Computed values

180° domain wall of (010) orientation in Hf0.889Y0.056Nb0.056O2 in its polar orthorhombic Pca2_1 structure, tetragonal component conserved, polar layers matched across the boundary, one sample of random alloy disorder on 216 sites
functional: r²SCAN+rVV10
average bond length of Hf in the domain interior: 2.146 Å
average bond length of Y in the domain interior: 2.270 Å
average bond length of Nb in the domain interior: 2.071 Å
average hafnium bond length at the domain wall: 2.152 Å
average niobium bond length at the domain wall: 2.010 Å